First-principles data

Nb₂Rh₃Zn (110) (P4/mmm), 4.1 Å film / LDA (remark: doubtful) / density of states N(E) averaged over approximately EF ± 0.2 eV 0.739 states/eV per atom
YNi₂Al₂ (100) (I4/mmm), 3.9 Å film / r2SCAN / density of states N(E) averaged over approximately EF ± 0.2 eV 1.003 states/eV per atom
PtPdZn₄, thin film exposing the (100) face, about 8 Å thick (on the ordered crystal's own axes), with Cd for the outermost Zn / HSE06 / density of states N(E) averaged over approximately EF ± 0.2 eV 0.273 states/eV per atom
Sc₄Pd₂NiZn (112̄0) (R3̄m), 6.9 Å film / PBEsol / density of states N(E) averaged over approximately EF ± 0.2 eV 0.798 states/eV per atom
YbPb (101) (P4/mmm), 5.5 Å film / PBEsol (remark: doubtful) / density of states N(E) averaged over approximately EF ± 0.2 eV 2.090 states/eV per atom
Sc₂RuIr (110) (Fm3̄m), 6.7 Å film / r²SCAN+SOC / density of states N(E) averaged over approximately EF ± 0.2 eV 0.942 states/eV per atom
Hf3Si (Pm-3m) / PBEsol / density of states N(E) averaged over approximately EF ± 0.2 eV 0.900 states/eV per atom / ⟨vF⟩ 3.757 10⁵ m/s
Ta₈Co (110) (I4/mmm), 6.8 Å film / r2SCAN / density of states N(E) averaged over approximately EF ± 0.2 eV 1.117 states/eV per atom
InGa₄Bi (112̄0) (P6/mmm), 4.7 Å film / vdW-DF3-opt2 (remark: doubtful) / density of states N(E) averaged over approximately EF ± 0.2 eV 0.419 states/eV per atom
WPd4, (001) film, about 8 Å thick / PBEsol / density of states N(E) averaged over approximately EF ± 0.2 eV 0.863 states/eV per atom
RhCu₄Al₅, thin film exposing the (110) face, about 9 Å thick ({310} on the underlying cubic axes), with Ni for the outermost Cu / HSE06 / density of states N(E) averaged over approximately EF ± 0.2 eV 0.326 states/eV per atom
ScZr₈ (P6/mmm) / r2SCAN / density of states N(E) averaged over approximately EF ± 0.2 eV 0.583 states/eV per atom
Sc3ZnAl2 (P4/mmm), (110) surface, 4.6 Å film / HSE06 / density of states N(E) averaged over approximately EF ± 0.2 eV 0.684 states/eV per atom
Ru₂Co₃, thin film exposing the (100) face, about 11 Å thick ({211} on the underlying cubic axes), with Fe for the outermost Ru / HISS / density of states N(E) averaged over approximately EF ± 0.2 eV 0.309 states/eV per atom / spin polarisation near the Fermi level -12.36 % / maximum local spin moment 3.323 Bohr magnetons
Sr₂MgAg (P4/mmm) / mBEEF / density of states N(E) averaged over approximately EF ± 0.2 eV 0.872 states/eV per atom
Ni3Al2 (Fdd2), (100) surface, 6.3 Å film / LDA / density of states N(E) averaged over approximately EF ± 0.2 eV 0.667 states/eV per atom